Simulation summary

Compound, Space group, System, Theory, avg. NN distance rNN [Å], Distance between the top and bottom atomic planes of the slab [Å], Minimum interatomic distance [Å]
NiAs-type aluminum phosphide (10-10), "P63/mmc, No. 194", 12.4 Å film, r2SCAN, 2.479, 11.53, 2.442